{"formula": "Si-Si scission by HF(aq) (Si model cluster: Si(SiH3)F2-SiH3)", "case": "3 additional explicit water molecules, 1 M etchant, associative mechanism", "xc": "ωB97M-V/C-PCM//B3LYP-D4", "remark": "this method missed its lab check", "Gibbs free energy barrier at 25 °C (largest rise from the reactants or any preceding minimum) [kJ mol⁻¹]": 81.4, "log10 k (Eyring, per bond, k in s⁻¹, 25 °C, 1 M etchant)": -1.5}
{"formula": "Si-N bond-breaking reaction in wet etching of silicon nitride (modeled as a Si(NH2)3-N(SiH3)2 cluster) by aqueous HF2⁻ with NH4⁺", "case": "associative mechanism, 3 additional explicit waters, preformed etchant complex at 1 mol/L", "xc": "LC-ωPBE-D3(BJ)/SMD//B3LYP-D4", "remark": "this method missed its lab check; probably overstates the barrier, as another protonated group would leave first; a lower path may exist; ωB97M-V's Si-N barriers are far below those from measured etch rates", "Gibbs free energy barrier at 25 °C (largest rise from the reactants or any preceding minimum, including off-path minima) [kJ mol⁻¹]": 113.2, "common logarithm of the transition-state theory (TST) rate per bond per second with 1 molar pre-associated etchant at 25 °C": -7.0}
{"formula": "the aqueous cleavage of the Si-Si bond of Si(SiH3)2(OH)-SiH3 (a cluster model of silicon) by water", "case": "3 further explicit waters, in pure water, associative path", "xc": "r2SCAN-D4/SMD//B3LYP-D4", "remark": "this method missed its lab check", "Gibbs free energy barrier at 25 °C (largest rise from the reactants or any preceding minimum) [kJ mol⁻¹]": 101.2, "log10 of the per-bond transition state theory rate in s⁻¹ at 25 °C in pure H2O": -4.9}
{"formula": "Ge-Te bond breaking by HBr(aq) in GeTe modeled as a GeH2(OH)-TeGeH3 cluster", "case": "with 3 extra waters treated explicitly, 1 mol L⁻¹ preassembled etchant, direct pathway involving no adduct", "xc": "PBE0-D3(BJ)/SMD//B3LYP-D4", "remark": "this method missed its lab check; the vibrations don't confirm a saddle", "Gibbs free energy barrier at 25 °C (largest rise from the reactants or any preceding minimum) [kJ mol⁻¹]": 58.2, "common logarithm of the transition-state theory (TST) rate per bond per second with 1 molar pre-associated etchant at 25 °C": 2.6}
{"formula": "aqueous oxidation of the Si-As bond of Si(OH)3-AsH2 (a cluster model of arsenic-doped silicon) by peracetic acid", "case": "1 M etchant, 3 extra explicit solvent waters, competing path to the lowest found, oxidation in multiple steps", "xc": "PBE0-D3(BJ)/SMD//B3LYP-D4", "remark": "this method missed its lab check", "Gibbs free energy barrier at 25 °C (largest rise from the reactants or any preceding minimum) [kJ mol⁻¹]": 66.4}
{"formula": "Si-H cleavage reaction between the HF2⁻ anion and SiGeSn in aqueous media (cluster model: Si(SiH3)(SnH3)(OH)-H)", "case": "direct reaction in 1 M etchant without forming an adduct, 3 extra explicit solvent waters", "xc": "LC-ωPBE-D3(BJ)/SMD//B3LYP-D4", "remark": "this method missed its lab check; a lower path may exist", "Gibbs free energy barrier at 25 °C (largest rise from the reactants or any preceding minimum) [kJ mol⁻¹]": 127.6, "log10 k (Eyring, per bond, k in s⁻¹, 25 °C, 1 M etchant)": -9.6}
{"formula": "Ge-O bond breaking by H3PO4(aq) in GeO2 modeled as a GeCl(OH)2-OGeH3 cluster", "case": "3 additional explicit water molecules, 1 M etchant, associative mechanism", "xc": "r2SCAN-D4/SMD//B3LYP-D4", "remark": "this method missed its lab check; rough, as its top isn't a saddle", "Gibbs free energy barrier at 25 °C (largest rise from the reactants or any preceding minimum) [kJ mol⁻¹]": 29.7, "log10 k (Eyring, per bond, k in s⁻¹, 25 °C, 1 M etchant)": 7.6}
{"formula": "Ge-H cleavage in GeH(GeH3)2-H by F⁻ (Ge cluster model, aqueous)", "case": "direct reaction in 1 M etchant without forming an adduct, 4 extra explicit solvent waters", "xc": "ωB97M-V/C-PCM//B3LYP-D4", "remark": "this method missed its lab check; ωB97M-V's barriers for Ge and SiGe are far above those from measured etch rates", "Gibbs free energy barrier at 25 °C (largest rise from the reactants or any preceding minimum) [kJ mol⁻¹]": 169.5, "log10 k (Eyring, per bond, k in s⁻¹, 25 °C, 1 M etchant)": -16.9}
{"formula": "rupture of the Si–O linkage of Si(OH)3-OH by the F⁻ anion with water as solvent", "case": "3 additional explicit water molecules, 1 M etchant, associative mechanism", "xc": "ωB97M-V/SMD//B3LYP-D4", "remark": "this method missed its lab check", "Gibbs free energy barrier at 25 °C (largest rise from the reactants or any preceding minimum) [kJ mol⁻¹]": 75.6, "log10 k (Eyring, per bond, k in s⁻¹, 25 °C, 1 M etchant)": -0.4, "base-10 logarithm of the second-order rate constant per bond in L/(mol·s) from the Eyring equation at 25 °C and infinite dilution": -0.4}
{"formula": "the aqueous cleavage of the V-O bond of VO(OH)2-OVO(OH)2 (a cluster model of V2O5) by HF", "case": "3 further explicit waters, etchant at 1 mol/L, a path on which the metal first binds the new group", "xc": "LC-ωPBE-D3(BJ)/SMD//B3LYP-D4", "remark": "this method missed its lab check; the metal has fewer neighbors than in many solids, so may react far more easily than its film; the metal may hold too few waters; ωB97M-V's barriers on metals are below measured ones; forms with a further bridge, which can be much lower, were left out", "Gibbs free energy barrier at 25 °C (largest rise from the reactants or any preceding minimum) [kJ mol⁻¹]": 54.6, "log10 k (Eyring, per bond, k in s⁻¹, 25 °C, 1 M etchant)": 3.2}
{"formula": "Y-O bond breaking by HCl(aq) in Y2O3 modeled as an Y(OH)F(H2O)-OY(OH)2(H2O) cluster", "case": "3 more waters included explicitly, 1 mol dm⁻³ etchant with its components already associated, metal first takes up the new ligand", "xc": "r2SCAN-D4/SMD//B3LYP-D4", "remark": "this method missed its lab check; the metal has fewer neighbors than in many solids, so may react far more easily than its film; the metal may hold too few waters; ωB97M-V's barriers on metals are below measured ones; forms with a further bridge, which can be much lower, were left out", "Gibbs free energy barrier at 25 °C (largest rise from the reactants or any preceding minimum) [kJ mol⁻¹]": 41.7, "common logarithm of the transition-state theory (TST) rate per bond per second with 1 molar pre-associated etchant at 25 °C": 5.5}
{"formula": "attack of H3PO4(aq) that breaks the Si–N bond of Si(NH2)2F-N(SiH3)2 (a cluster representing silicon nitride)", "case": "3 additional explicit water molecules, 1 M etchant, associative mechanism", "xc": "LC-ωPBE-D3(BJ)/SMD//B3LYP-D4", "remark": "this method missed its lab check; probably overstates the barrier, as another protonated group would leave first; ωB97M-V's Si-N barriers are far below those from measured etch rates", "Gibbs free energy barrier at 25 °C (largest rise from the reactants or any preceding minimum) [kJ mol⁻¹]": 41.8, "log10 k (Eyring, per bond, k in s⁻¹, 25 °C, 1 M etchant)": 5.5}